First-principles data

We ran PBE0-D3(BJ) on gaseous FeCl3 and found that its distance from the central Fe to the ligand Cl atom is 2.123 Å, its q(Fe) of the central atom, IAO is 1.53 e and its Bader charge of the central Fe atom is 1.57 e. When gaseous FeCl⁺ (quintet, cation of: iron monochloride) is calculated with ωB97X-D3(BJ), the d(Fe–Cl) is 2.049 Å. When gaseous FeCl(CO)2 (name: dicarbonylchloroiron) is calculated with ωB97X-D3(BJ) (remark: a ground state's spin is unsure), the d(Fe–Cl) is 2.168 Å, the centre-to-ligand Fe–C distance is 1.944 Å, the θ_C-Fe-C is 111 deg, the smallest C–Fe–Cl valence angle is 124 deg and the ∠(C–Fe–Cl)_max is 125 deg.